Computed values

CN2OSe2 in P2_12_12_1 by rev-vdW-DF2 -> onset of strong absorption (10 per μm) 1.658 eV, reflectance at 589 nm 34.72 %, refractive index at 589 nm 2.188, extinction coefficient at 589 nm 1.801, refractive index at 193 nm 1.901, extinction coefficient at 193 nm 0.892
BeAg2GeS4 in I-4 by PBEsol -> onset of strong absorption (10 per μm) 2.131 eV, reflectance at 589 nm 33.19 %, refractive index at 589 nm 3.676, refractive index at 193 nm 2.297, extinction coefficient at 193 nm 1.756
HgZn7S7Se in P3m1 by r²SCAN -> onset of strong absorption (10 per μm) 3.406 eV, reflectance at 589 nm 20.72 %, refractive index at 589 nm 2.667, extinction coefficient at 589 nm 0.089, refractive index at 193 nm 2.843, extinction coefficient at 193 nm 2.022
SnGe3Se3Te in Amm2, +2% biaxial strain in the (100) plane, other dimensions held by HSE06 -> onset of strong absorption (10 per μm) 1.240 eV, reflectance at 589 nm 61.48 %, refractive index at 589 nm 5.419, extinction coefficient at 589 nm 3.882, refractive index at 193 nm 1.251, extinction coefficient at 193 nm 1.960
HfZrMo4O16 in C2, +0.5% biaxial strain in the (001) plane by r²SCAN -> onset of strong absorption (10 per μm) 3.695 eV, reflectance at 589 nm 17.16 %, refractive index at 589 nm 2.415, extinction coefficient at 589 nm 0.000, refractive index at 193 nm 2.070, extinction coefficient at 193 nm 1.176
Cu2ZnSiTe4 in Aem2 by r²SCAN -> onset of strong absorption (10 per μm) 1.534 eV, reflectance at 589 nm 32.33 %, refractive index at 589 nm 3.411, extinction coefficient at 589 nm 0.840, refractive index at 193 nm 1.713, extinction coefficient at 193 nm 2.175
Cs5AuO2Te in P4/mmm, -0.75% uniaxial strain along [001] by HSE06 -> onset of strong absorption (10 per μm) 3.224 eV, reflectance at 589 nm 10.67 %, refractive index at 589 nm 1.970, extinction coefficient at 589 nm 0.000, refractive index at 193 nm 1.454, extinction coefficient at 193 nm 0.549
Ga6As3P2Sb in Cm, +3% uniaxial strain along [001], other dimensions held by LC-ωPBE -> onset of strong absorption (10 per μm) 6.020 eV, reflectance at 589 nm 19.48 %, refractive index at 589 nm 2.580, extinction coefficient at 589 nm 0.000, refractive index at 193 nm 4.055, extinction coefficient at 193 nm 0.517
CaHF in P-43m by PBEsol -> onset of strong absorption (10 per μm) 3.646 eV, reflectance at 589 nm 8.815 %, refractive index at 589 nm 1.845, extinction coefficient at 589 nm 0.000, refractive index at 193 nm 1.708, extinction coefficient at 193 nm 1.136
Na2HF in P4/mmm by r²SCAN -> onset of strong absorption (10 per μm) 5.837 eV, reflectance at 589 nm 3.945 %, refractive index at 589 nm 1.496, extinction coefficient at 589 nm 0.000, refractive index at 193 nm 2.089, extinction coefficient at 193 nm 0.479
SbGaO2Se in P4mm, -1.5% biaxial strain in the (001) plane by r2SCAN0 -> onset of strong absorption (10 per μm) 3.688 eV, reflectance at 589 nm 21.55 %, refractive index at 589 nm 2.733, extinction coefficient at 589 nm 0.000, refractive index at 193 nm 2.831, extinction coefficient at 193 nm 1.808
SbAlO3 in Cm, on the lattice of SbGaO3 by PBEsol -> onset of strong absorption (10 per μm) 3.563 eV, reflectance at 589 nm 16.72 %, refractive index at 589 nm 2.384, extinction coefficient at 589 nm 0.000, refractive index at 193 nm 1.908, extinction coefficient at 193 nm 1.763
In5As3S3 in Pmm2 by HSE06 -> onset of strong absorption (10 per μm) 2.463 eV, reflectance at 589 nm 26.84 %, refractive index at 589 nm 3.117, extinction coefficient at 589 nm 0.304, refractive index at 193 nm 1.746, extinction coefficient at 193 nm 2.027
InS in Pnnm by HSE06 -> onset of strong absorption (10 per μm) 2.635 eV, reflectance at 589 nm 26.22 %, refractive index at 589 nm 3.099, refractive index at 193 nm 1.871, extinction coefficient at 193 nm 2.031
PbZn7S7Se in P3m1 by HSE06 -> onset of strong absorption (10 per μm) 3.063 eV, reflectance at 589 nm 19.53 %, refractive index at 589 nm 2.578, extinction coefficient at 589 nm 0.118, refractive index at 193 nm 2.862, extinction coefficient at 193 nm 1.391
Hf2SiGeO8 in I-4m2 by SCAN+rVV10 -> onset of strong absorption (10 per μm) 6.269 eV, reflectance at 589 nm 10.88 %, refractive index at 589 nm 1.985, extinction coefficient at 589 nm 0.000, refractive index at 193 nm 2.887, extinction coefficient at 193 nm 0.349